Simulation summary

compound & symmetry & system & theory & remark & E$_{form}$ [eV] \\
\hline
tetragonal intermetallic RuPtNi$_2$Al$_4$ & P4mm & neutral $\mathrm{Vac_{Al}}$ (next to 6 Al, 4 Ni and 4 Pt), 32-site supercell, all Δμ = 0 relative to the elemental phases & HSE06 & doubtful: it includes the strain energy of another functional's geometry & 2.0 \\
tetragonal magnesium lanthanum silicide MgLa$_2$Si$_2$ & P4/mbm & neutral $\mathrm{Vac_{Mg}}$, 30-site supercell, all Δμ = 0 relative to the elemental phases & LAK & doubtful: it includes the strain energy of another functional's geometry & 1.6 \\
rhombohedral intermetallic SrPtCuZn & R3m & neutral $\mathrm{Sr_{i}}$, 32-site supercell, all Δμ = 0 relative to the elemental phases & r2SCAN & - & 2.0 \\
Cu2PtC6N8H6 & P-3m1 & neutral C-on-Cu antisite, 69-atom cell, from the pure elements & rVV10 & doubtful: the cell isn't fully relaxed & 8.0 \\
W2B3 & Imm2 & neutral W vacancy (8-fold site), 25-atom cell, B-rich & r2SCAN & - & 2.8 \\
CaSO4 & I41/a & neutral O interstitial, 24-atom cell, from the pure elements & LDA & doubtful: it includes the strain energy of another functional's geometry & 1.6 \\
orthorhombic hafnium tantalum niobium oxide Hf$_2$TaNbO$_8$ & Cmm2 & neutral $\mathrm{Vac_{O}}$ (site 3 of 4), 24-site supercell, all Δμ = 0 relative to the elemental phases & HSE06 & doubtful: it includes the strain energy of another functional's geometry & 5.6 \\
cubic intermetallic ZrAuCu$_4$ & F$\bar{4}$3m & neutral $\mathrm{Vac_{Cu}}$, 24-site supercell, all Δμ = 0 relative to the elemental phases & PBEsol & - & 1.1 \\
rhombohedral intermetallic Ba$_2$Sr$_2$Ca$_3$ & R$\bar{3}$m & neutral $\mathrm{Sr_{Ca}}$ (next to 2 Ba and 6 Sr), 28-site supercell, all Δμ = 0 relative to the elemental phases & PBEsol & - & 0.0 \\
HfTaNbN3 & P3m1 & neutral Ta vacancy (site 2 of 2), 48-atom cell, from the pure elements & HSE06 & doubtful: it includes the strain energy of another functional's geometry & 2.4 \\
rhombohedral intermetallic Hf$_2$Mn$_3$Ga & R$\bar{3}$m & neutral $\mathrm{Mn_{Ga}}$, 24-site supercell, all Δμ = 0 relative to the elemental phases & PET-OMat-S (machine-learned potential) & - & 0.2 \\
cubic CsTe$_2$O$_6$ & Fd$\bar{3}$m & neutral $\mathrm{Xe_{i}}$, 36-site supercell, all Δμ = 0 relative to the elemental phases & TM & doubtful: it includes the strain energy of another functional's geometry & 4.1 \\
PdSnSe4 & - & neutral Se vacancy (next to 2 Pd and 1 Sn) in a sheet, 36-atom cell, from the pure elements & PET-OMat-S+D3(BJ) (machine-learned potential) & - & 1.3 \\
monoclinic In$_8$Te$_3$Se$_2$S$_3$ & Cm & neutral $\mathrm{Vac_{Te}}$ (site 1 of 3), 48-site supercell, all Δμ = 0 relative to the elemental phases & r²SCAN+SOC & doubtful: it includes the strain energy of another functional's geometry & 0.5 \\
orthorhombic Ti$_3$Pt$_2$PdZnIn$_2$ & Amm2 & neutral $\mathrm{C_{i}}$, 27-site supercell, all Δμ = 0 relative to the elemental phases & HSE06 & doubtful: it includes the strain energy of another functional's geometry & 0.8 \\
monoclinic sodium strontium ruthenium oxide NaSr$_2$RuO$_6$ & P2$_1$/c & neutral $\mathrm{Vac_{O}}$ (site 2 of 3), 40-site supercell, all Δμ = 0 relative to the elemental phases & r²SCAN+rVV10 & doubtful: it includes the strain energy of another functional's geometry & 0.2 \\
LaZnSi & I41md & neutral H interstitial, 30-atom cell, from the pure elements & HSE06 & doubtful: it includes the strain energy of another functional's geometry & -0.8 \\
Ca4La2As3O2 & I4/mmm & neutral H interstitial, 44-atom cell, from the pure elements & vdW-DF-C09 & doubtful: it includes the strain energy of another functional's geometry & -0.8 \\
cubic titanium palladium germanide TiPdGe & F$\bar{4}$3m & neutral $\mathrm{Vac_{Ge}}$, 48-site supercell, all Δμ = 0 relative to the elemental phases & MACE-MPA-0 (machine-learned potential) & - & 2.6 \\
orthorhombic intermetallic TiNbMo$_6$ & Amm2 & neutral $\mathrm{Ti_{Nb}}$, 32-site supercell, all Δμ = 0 relative to the elemental phases & r2SCAN & - & 0.0 \\
Ag2SnSe3 & Fdd2 & neutral Se vacancy (site 1 of 3), 24-atom cell, from the pure elements & vdW-DF3-opt2 & doubtful: it includes the strain energy of another functional's geometry & 1.4 \\
cubic potassium tantalum bismuth oxide K$_4$Ta$_3$BiO$_{12}$ & Im$\bar{3}$m & neutral $\mathrm{Ne_{i}}$, 40-site supercell, all Δμ = 0 relative to the elemental phases & r²SCAN+rVV10 & - & 3.1 \\
trigonal Y$_3$PdNiCuAl$_3$ & P3 & neutral $\mathrm{Ni_{i}}$, 27-site supercell, all Δμ = 0 relative to the elemental phases & vdW-DF-cx & doubtful: it includes the strain energy of another functional's geometry & 1.0 \\
monoclinic intermetallic NiPt & C2/m & neutral $\mathrm{Vac_{Pt}}$ (next to 8 Ni and 4 Pt), supercell size: 32 atoms, chemical potential limit: Ni-rich & r2SCAN & - & 1.6 \\
trigonal scandium zinc aluminum germanide Sc$_3$ZnAl$_3$Ge$_2$ & P31m & neutral $\mathrm{Vac_{Ge}}$, 27-site supercell, all Δμ = 0 relative to the elemental phases & PET-OMAD-S (machine-learned potential) & - & 2.2 \\
Sn7Si9 & Cm & neutral Sn vacancy (site 5 of 7), 48-atom cell, Si-rich & PBEsol & doubtful: a label or description may not fit the structure that was computed & 0.7 \\
tetragonal intermetallic LaYPd$_2$ & P4/mmm & neutral $\mathrm{H_{i}}$, 32-site supercell, all Δμ = 0 relative to the elemental phases & r²SCAN+rVV10 & - & -0.4 \\
trigonal zirconium titanium sulfide Zr$_2$TiS$_6$ & P$\bar{3}$m1 & neutral $\mathrm{Vac_{Ti}}$, 36-site supercell, all Δμ = 0 relative to the elemental phases & r²SCAN+D3(BJ) & - & 8.2 \\
triclinic intermetallic Mg$_3$YCu$_8$ & P1 & neutral $\mathrm{Vac_{Cu}}$ (site 3 of 4), 36-site supercell, all Δμ = 0 relative to the elemental phases & r2SCAN & - & 1.2 \\
TaNb15 & Cmmm & neutral Nb vacancy (site 3 of 7), 32-atom cell, Nb-rich & r²SCAN+rVV10 & - & 3.1 \\
tetragonal strontium calcium chromium oxide SrCaCr$_2$O$_8$ & I$\bar{4}$m2 & neutral $\mathrm{Vac_{Cr}}$ (site 2 of 2), 36-site supercell, all Δμ = 0 relative to the elemental phases & PBEsol & - & 15.3 \\
hexagonal intermetallic Hf$_6$RuAl$_2$ & P$\bar{6}$2m & neutral $\mathrm{Ru_{Hf}}$ (13-fold site), 27-site supercell, all Δμ = 0 relative to the elemental phases & PET-MAD-S 1.6 (machine-learned potential) & - & 0.4 \\